Calculated properties

Q: What does r²SCAN give for a (103) slab of IrMnY (Imma, No. 74)?
A: The surface energy γ is 1.68 J/m^2.

Q: What does r²SCAN give for a (103) slab of Ni3Co2 (I4/mmm, No. 139)?
A: The surface energy γ is 2.46 J/m^2.